{"compound": "monoclinic ZrHfO₄", "space_group": "#7", "system": "pair made of Sr incorporated on the Hf sublattice and Ti incorporated on the Hf sublattice, an ordered alloy", "method": "PBE0", "remark": "the host may rearrange around Sr_Hf–Ti_Hf(0)", "pair binding energy for (Sr(Hf)-Ti(Hf))⁰ from Sr(Hf)⁰ + Ti(Hf)⁰ (isolated defects minus complex) [eV]": 0.72}
{"compound": "alpha-quartz SiO₂", "space_group": "#154", "system": "pair made of B incorporated on the Si sublattice and a F interstitial defect", "method": "r²SCAN", "remark": "B_Si–F_i(0) can rearrange into a lower defect; B_Si–F_i can rearrange into a lower defect; F_i can rearrange into a lower defect", "pair binding energy for (B(Si)-Fᵢ)⁰ from B(Si)⁰ + Fᵢ⁰ (isolated defects minus complex) [eV]": 2.27}
{"compound": "ZnO", "system": "pair made of N incorporated on the O sublattice and a vacancy on the Zn sublattice", "method": "HSE06", "remark": "N_O–v_Zn(+3) can rearrange into a lower defect; N_O–v_Zn can rearrange into a lower defect; the host may rearrange around N_O(+3)", "pair binding energy for Fermi level at the valence band maximum (isolated defects minus complex) [eV]": 4.94}
{"compound": "beta-Si3N4", "space_group": "P63/m", "system": "B on Si's site next to interstitial O", "method": "PBE0", "remark": "B_Si–O_i(0) can rearrange into a lower defect; B_Si–O_i can rearrange into a lower defect", "pair binding energy for (B(Si)-Oᵢ)⁰ from B(Si)⁰ + Oᵢ⁰ (isolated defects minus complex) [eV]": 1.14}